Formula, Method, Remark, Migration energy of the As–vacancy pair on Rh sites [eV]
As lattice diffusion in face-centred cubic Rh, RPBE, the same calculation in r2SCAN missed its lab check, 1.21